DFT results

Rb₅NpO₆ (C2/m, #12) by r²SCAN shifted to the HSE06 gap with spin–orbit coupling => refractive index in the long-wavelength limit 1.79, electronic part of the relative permittivity (ε_el) 3.20, 589 nm refractive index 1.83, optical birefringence (λ → ∞) 0.016, Δn(589 nm) 0.018, Abbe no. 22
C₁₃H₁₀BrNO (P2₁, #4) by r²SCAN+rVV10 shifted to the HSE06 gap => refractive index in the long-wavelength limit 1.95, electronic part of the relative permittivity (ε_el) 3.79, 589 nm refractive index 2.07, optical birefringence (λ → ∞) 0.615, Δn(589 nm) 0.799, Abbe no. 8.2
Li₂PbThBr₈ (P-1, #2) by r²SCAN shifted to the HSE06 gap with spin–orbit coupling => refractive index in the long-wavelength limit 1.92, electronic part of the relative permittivity (ε_el) 3.70, 589 nm refractive index 1.99, optical birefringence (λ → ∞) 0.088, Δn(589 nm) 0.107, Abbe no. 20
KTlAl2Br8 (R-3) by r²SCAN+rVV10 shifted to the HSE06 gap => refractive index in the long-wavelength limit 1.79, electronic part of the relative permittivity (ε_el) 3.21, 589 nm refractive index 1.83, optical birefringence (λ → ∞) 0.010, Δn(589 nm) 0.010, Abbe no. 32
Ca2FeAl2Si3O13 (P21/m) by r²SCAN+U shifted to the HSE06 gap => refractive index in the long-wavelength limit 1.80, electronic part of the relative permittivity (ε_el) 3.23, 589 nm refractive index 1.89, optical birefringence (λ → ∞) 0.067, Δn(589 nm) 0.150, threshold energy for direct absorption of 1 per micrometer 1.94 eV
C₁₂H₁₃NO₅ (P-1, #2) by r²SCAN+rVV10 shifted to the HSE06 gap => refractive index in the long-wavelength limit 1.76, electronic part of the relative permittivity (ε_el) 3.10, 589 nm refractive index 1.82, optical birefringence (λ → ∞) 0.450, Δn(589 nm) 0.541, Abbe no. 14
Ca2GaRuO6 (P21/c) by r²SCAN shifted to the HSE06 gap => refractive index in the long-wavelength limit 2.35, electronic part of the relative permittivity (ε_el) 5.52, 589 nm refractive index 2.54, optical birefringence (λ → ∞) 0.045, Δn(589 nm) 0.086, threshold energy for direct absorption of 1 per micrometer 2.72 eV
C₁₆H₁₄ClNO (P2₁, #4) by r²SCAN+rVV10 shifted to the HSE06 gap => refractive index in the long-wavelength limit 1.76, electronic part of the relative permittivity (ε_el) 3.11, 589 nm refractive index 1.80, optical birefringence (λ → ∞) 0.095, Δn(589 nm) 0.108, Abbe no. 28
Be₂GeSiP₄ (I-4, #82) by r²SCAN shifted to the HSE06 gap => refractive index in the long-wavelength limit 2.98, electronic part of the relative permittivity (ε_el) 8.88, 589 nm refractive index 3.24, optical birefringence (λ → ∞) 0.012, Δn(589 nm) 0.014, threshold energy for direct absorption of 1 per micrometer 2.58 eV
Ba₂P₂TeO₉ (P-1, #2) by r²SCAN shifted to the HSE06 gap => refractive index in the long-wavelength limit 1.76, electronic part of the relative permittivity (ε_el) 3.11, 589 nm refractive index 1.79, optical birefringence (λ → ∞) 0.078, Δn(589 nm) 0.088, Abbe no. 46
CsBa₂Fe₂F₁₁ (I4/mmm, #139) by r²SCAN+U shifted to the HSE06 gap => refractive index in the long-wavelength limit 1.51, electronic part of the relative permittivity (ε_el) 2.28, 589 nm refractive index 1.52, optical birefringence (λ → ∞) 0.003, Δn(589 nm) 0.002, Abbe no. 57
C₁₈H₂₂MgO₁₄ (P-1, #2) by r²SCAN+rVV10 shifted to the HSE06 gap => refractive index in the long-wavelength limit 1.72, electronic part of the relative permittivity (ε_el) 2.95, 589 nm refractive index 1.76, optical birefringence (λ → ∞) 0.406, Δn(589 nm) 0.467, Abbe no. 22